Computed values

At the r2SCAN level, Mo on Al's site in rhombohedral LaAlO3 (space group R-3c) shows a nearest-neighbour Mo–O distance, charge state +3 of 1.90 angstrom, a displacement of Mo from the lattice site in charge state +3 of 0.00 angstrom, a nearest-neighbour Mo–O distance, charge state +2 of 1.90 angstrom, a displacement of Mo from the lattice site in charge state +2 of 0.00 angstrom, a nearest-neighbour Mo–O distance, charge state +1 of 1.97 angstrom and a displacement of Mo from the lattice site in charge state +1 of 0.00 angstrom. According to DD-RSH-CAM, the Mo_Si defect in zirconium orthosilicate (space group I41/amd, #141) has a nearest-neighbour Mo–O distance, charge state +2 of 1.72 angstrom, a displacement of Mo from the lattice site in charge state +2 of 0.00 angstrom, a nearest-neighbour Mo–O distance, charge state +1 of 1.78 angstrom, a displacement of Mo from the lattice site in charge state +1 of 0.00 angstrom, a nearest-neighbour Mo–O distance, charge state 0 of 1.84 angstrom and a displacement of Mo from the lattice site in charge state 0 of 0.00 angstrom.